Computed values

At the DFT-HSE06 level, interstitial hydrogen in amorphous aluminum tin zinc oxide (Al:Sn:Zn = 1:2:4) (remark: a learned potential made the glass; not checked against measurements) shows a site-to-site spread (SD) of the lowest single-hop O–O proton transfer barrier, q = +1 of 0.24 eV.

At the LAK on r2SCAN geometries level, an O atom (bonded to 2 In and 1 Ga; 2.18 Å from the defect) at an O vacancy holding one H (charge -1; as H on metal; the missing O was bonded to 1 In and 3 Ga; nearest metals In at 1.5 Å, Ga at 1.7 Å, Ga at 2.1 Å, Ga at 2.7 Å and Ga at 3.0 Å) in amorphous indium gallium oxide with an atomic In:Ga ratio of 1:1 (remark: such values missed their lab check; a learned potential made the glass; metals trap two of the electrons, and in HSE06 such forms are almost never as stable as charge +1; includes a lasting rearrangement of the glass; the sign means little, as η is near 1) shows a ¹⁷O quadrupole coupling constant (C_Q) of -5.37 MHz.

According to HSE06 on r2SCAN geometries, a hydroxyl's H at interstitial H (charge +1) in amorphous In-Ga-Zn oxide (In:Ga:Zn = 10:1:1) (remark: such values missed their lab check, which had only other elements; a learned potential made the glass; some sites aren't minima in HSE06; some sites include a lasting rearrangement of the glass) has a mean ²H abs(C_Q), 13 sites whose O is bonded to 3 In of 0.234 MHz.

According to DFT-r2SCAN, an O atom (bonded to 2 Ga and 1 Zn; to 3 Ga without the defect; 2.97 Å from the defect) at interstitial H (charge -1; as a hydroxyl; nearest metals Ga at 2.5 Å, Ga at 2.5 Å, Ga at 2.7 Å, Ga at 2.9 Å and Zn at 2.9 Å) in amorphous In-Ga-Zn oxide (In:Ga:Zn = 1:4:1) (remark: not checked against measurements; a learned potential made the glass; metals trap two of the electrons, and in HSE06 such forms are almost never as stable as charge +1; includes a lasting rearrangement of the glass; without the cell's charged background, about 0.2 eV higher per unit of positive charge; with the core hole its sign may differ) has an initial-state O 1s core-level shift (CLS) from the mean O binding energy in the defect-free film of -0.19 eV and a ΔEB(O 1s, initial state) with respect to the same site in the defect-free cell of -0.05 eV.

At the DFT-HSE06 level, O vacancy near the amorphous La2O3/amorphous SiO2 interface (4.9 Å into the amorphous La2O3 from interface 1, at a site bonded to 4 La) (remark: one site in one model) shows a total spin moment in charge state +1 of 1 μB, a R_min(La-La) across the vacancy (charge +1) of 4.68 Å and a largest local magnetic moment by Hirshfeld analysis, on La, charge state +1 of 0.24 μB.

According to DFT-r2SCAN, a freestanding [100]-oriented nanowire, 0.83 nm in diameter, of cubic AuAl2 (purple gold) (Fm-3m) (18 atoms per repeat, as Al12Au6) (remark: not checked against measurements) has a formation energy per atom relative to the parent bulk crystal at 0 K of 0.822 eV/atom and a (E − E_bulk)/A at 0 K (A the nominal surface area) of 1.51 J/m².

According to RPBE, Cl diffusion along the Σ27 (115)[1-10] symmetric tilt grain boundary in fcc Cu (remark: the same calculation in r2SCAN missed its lab check) has an energy of substitutional Cl above the most favourable Cl configuration there of 0.00 eV, a relative stability of the Cl_Cu–V_Cu pair (energy above the most stable Cl state there) of 0.22 eV and a relative energy of the Cl interstitial or interstitialcy, referenced to the most stable Cl state there of 0.56 eV.

According to DFT-HSE06, the Si_Hf–W_Hf center in ordered Hf0.5Zr0.5O2 (Pc) (polar orthorhombic phase, Hf and Zr in alternate (001) planes, charge -1, spin 3/2, about C1 symmetry, nucleus: O with 2 Zr at 2.00 to 2.14 Å and 1 W at 2.06 Å, 2.06 Å from the atom with the most spin) (remark: the sign means little, as η is near 1) has a ¹⁷O nuclear quadrupole coupling e²Qq/h of 2.32 MHz and a quadrupolar asymmetry parameter ηQ of 0.93.

According to RPBE//r2SCAN+rVV10, the etch step (*O)3Si(OH) + HF(g) + HF(g) → (*O)3SiF + HF(g) + H2O(g) (HF replacing OH, with a second HF as the proton's relay) on α-cristobalite SiO2(101) with 4.9 single silanols per nm² (1.63 nm² cell) (remark: not checked against measurements) has a combined adsorption energy of the two reactant molecules before reaction (negative = exothermic) of -0.78 eV.

According to DFT-HSE06, the La_Zr–Y_Zr center in m-zirconium oxide (charge -1, spin 1/2, about C1 symmetry, nucleus: Y with 7 O at 2.16 to 2.48 Å, part of the defect, 2.17 Å from the atom with the most spin) (remark: this charge is never the stable one; the isotropic part lacks core polarization) has an isotropic part of the ⁸⁹Y hyperfine tensor of 8.05 MHz and a ⁸⁹Y dipolar hyperfine coupling constant T (A∥ = A_iso + 2T) of -0.51 MHz.

According to transition-state theory on r2SCAN+rVV10, the reaction Si-O + NH3 → Si-NH2 + H-O of one molecule with one Si-O bond in amorphous ZrSiO4 network (at one 1.64 Å bond picked for a low transition state, with the attacked Si bonded to 4 O, and the leaving O to 1 Si and 2 Zr at angles of 100° and 137° to the bond) (remark: not checked against measurements; a learned potential made the glass; other bonds change too; may be several orders of magnitude too high; the search is unsure in glasses with a metal; no tunnelling or back reaction) has a log10 per-bond rate (s⁻¹, equilibrated with 1 bar of gas, 25 °C) of -5.8.

At the RPBE//r2SCAN+rVV10 level, the reaction Ni* + 2 HCl(g) + 2 NH3(g) → NiCl2(NH3)2(g) + H2(g) at the added Ni atom (originally bonded to 3 Ni) on Ni(111) with a single adatom (1.30 nm² cell) (remark: not checked against measurements; another spin state is close in energy) shows a net reaction energy per atom removed of -1.91 eV.